Computed values

LuIn2 [P6/mmm] was studied in r2SCAN+SOC, where its formation energy equals -0.4 eV per atom. Ta5VRhNi intermetallic [P1, triclinic] (P1 site ordering, fraction of unlike pairs = 50%) was studied in HSE06 (remark: doubtful: it includes the strain energy of another functional's geometry), where its formation energy equals -0.2 eV per atom.